We ran MACE-MPA-0 (machine-learned potential) on Co1 Cu2 Pt1 in #119 and found that its VRH shear modulus G is 60.11 GPa, its Hill-averaged Young's modulus is 160.8 GPa, its energy of mixing ΔE_mix (reference states: PtCu3 and PtCo3, both in space group I4/mmm) is 98.18 meV atom⁻¹, its Poisson's ratio (Voigt–Reuss–Hill average) is 0.337, its polycrystalline P-wave velocity is 4.438 km/s and its polycrystalline transverse sound velocity is 2.200 km/s.

When the (100) surface of Ag1 Hf1 Zr1 in #107 (6.4 Å slab) is calculated with HSE, the electron work function is 3.3 eV.

We ran HSE on the (100) surface of Cu1 Mg6 Zn1 in #139 (6.6 Å slab) and found that its computed energy gap is 0.0 eV.

We ran CAM-B3LYP on Ba6 Ni5 O15 in #155 and found that its computed largest spacing between adjacent energy levels near the Fermi level is 5.591 eV, its computed HOMO-LUMO gap is 5.591 eV and its highest spin moment of any atom is 1.697 Bohr magnetons.

When Ba1 In1 Mg1 Sr1 in #216 is calculated with GGA-PBEsol, the mean atomic volume is 35 Å^3/atom.

When the neutral P vacancy (V_P) (site 3 of 4) in Al5 P4 Sb1 in #8 (pure-element reservoirs, 30-atom supercell) is calculated with r²SCAN, the E_f is 4.8 eV.

When the (10-10) surface of InBiO2 in R-3m (8.7 Å film) is calculated with HSE (remark: doubtful: it includes the strain energy of another functional's geometry), the surface formation energy is 0.8 J/m2.

We ran sX-LDA on the neutral La vacancy (V_La) in La2 O6 Pd1 Zn1 in #148 (30 atoms/cell) and found that its computed largest spacing between adjacent energy levels near the Fermi level is 2.202 eV, its computed HOMO-LUMO gap is 2.202 eV, its total magnetic moment per cell is 3 Bohr magnetons and its highest spin moment of any atom is 0.910 Bohr magnetons.

When Se4 Sn1 Zn2 in #111 is calculated with revTPSS, the threshold energy for strong absorption (10 per micrometer) is 1.995 eV, the spectral reflectance at 589 nm is 29.20 %, the refractive index at 589 nm is 3.242, the extinction coefficient k at 589 nm is 0.569, the refractive index at 193 nm is 2.120 and the extinction coefficient k at 193 nm is 2.206.

We ran r²SCAN on the (100) surface of Ag1 K2 Se4 V1 in #70 (7.3 Å slab) and found that its mean nearest-neighbour distance is 2.604 Å, its height difference between the highest and lowest nuclei in the film is 7.094 Å and its shortest interatomic distance is 2.250 Å.

When the (100) surface of La1 Pt2 Ti1 Zn1 in #119 (6.0 Å slab) is calculated with r²SCAN, the surface formation energy is 1.4 J/m2.

We ran GGA-PBEsol on the (111) surface of Ca2 H6 Ru1 in #225 (4.1 Å slab) and found that its electron affinity χ is 1.3 eV.

We ran SCAN+rVV10 on the neutral Co vacancy (V_Co) in Co2 Fe9 Pt1 in #123 (24 atoms/cell) and found that its density of states within about 0.4 eV of the Fermi energy is 0.556 states/eV per atom, its spin polarization near the Fermi level is -49.51 %, its total magnetic moment per cell is 56.29 Bohr magnetons and its highest spin moment of any atom is 2.979 Bohr magnetons.

When Al3 Ge2 Ni1 Sr3 in #157 is calculated with r²SCAN, the density of states within about 0.4 eV of the Fermi energy is 0.421 states/eV per atom.

We ran r²SCAN on the (311) surface of copper germanide (Cu3Ge) in #221 (6.6 Å slab) and found that its surface formation energy is 1.3 J/m2.

We ran PET-OMat-S (machine-learned potential) on the (11-20) surface of La2 Sc3 in #166 (5.1 Å slab) and found that its surface formation energy is 0.9 J/m2.

When Zr substituting for Nb (Zr_Nb) in Mo4 Nb1 in #87 (substituted fraction x = 1/5) is calculated with HSE, the density of states within about 0.4 eV of the Fermi energy is 0.433 states/eV per atom.

We ran r²SCAN on Al1 Cr3 Mn2 Se8 in #166 and found that its magnetization M is 1.4 Bohr magnetons per atom.

We ran r²SCAN on the neutral In vacancy (V_In) (site 1 of 2) in As3 Ga5 In2 P4 in #8 (pure-element reservoirs, 28-atom supercell) and found that its E_f is 4.0 eV.

When Pt substituting for Cu in Ca2CuO3 in Immm (11.1% Pt) is calculated with HSE, the density of states within about 0.4 eV of the Fermi energy is 0.067 states/eV per atom.

We ran r²SCAN on the neutral Al vacancy (V_Al) (site 2 of 3) in Al3 B2 N5 in #160 (pure-element reservoirs, 40-atom supercell) and found that its E_f is 8.1 eV.

We ran r²SCAN on the neutral Li vacancy (V_Li) (site 1 of 3) in At6 La1 Li3 in #5 (pure-element reservoirs, 30-atom supercell) and found that its E_f is 3.2 eV.

We ran GGA-PBEsol on C substituting for Ga (5-fold site) in Ga2GeO5 in Pnnm (1 in 8) and found that its substitution energy E_sub is 5.4 eV.

When the (100) surface of As1 In5 P2 Sb2 in #44 (6.5 Å slab) is calculated with r²SCAN, the computed energy gap is 0.7 eV.

We ran HSE on the (110) surface of Co5 Ga4 Mg1 in #123 (4.1 Å slab) (remark: doubtful: it includes the strain energy of another functional's geometry) and found that its surface formation energy is 0.5 J/m2.

We ran GGA-PBEsol on Ta substituting for Ca (next to 12 Al, 3 Ca and 1 La) in Ca3LaAl8 in R3m (16.7% Ta) and found that its density of states within about 0.4 eV of the Fermi energy is 0.514 states/eV per atom.

We ran GGA-PBEsol on the (11-20) surface of Ba1 Bi1 O6 Rh1 in #149 (5.4 Å slab) and found that its highest spin moment of any atom is 0.000 Bohr magnetons.

When the neutral Al vacancy (V_Al) (next to 2 Al, 2 Cu, 4 Pt and 2 Ti) in Al2 Cu1 Pt2 Ti1 in #10 (36 atoms/cell) is calculated with SOGGA, the density of states within about 0.4 eV of the Fermi energy is 0.522 states/eV per atom.

When Co1 Zr2 in #140 is calculated with GGA-PBEsol, the density of states within about 0.4 eV of the Fermi energy is 1.186 states/eV per atom.

When neutral interstitial Nb (Nb_i) in Al1 Ir2 Nb1 Sr1 in #119 (25 atoms/cell) is calculated with r²SCAN, the maximum displacement of a host atom from its unrelaxed position is 2.629 Å.

When the (100) surface of Br4 In1 K3 in #139 (13.1 Å slab) is calculated with MACE-MPA-0 (machine-learned potential), the surface formation energy is 0.1 J/m2.

When the neutral O vacancy (V_O) in Li1 O4 Rb1 W1 in #82 (pure-element reservoirs, 28-atom supercell) is calculated with r²SCAN, the E_f is 5.2 eV.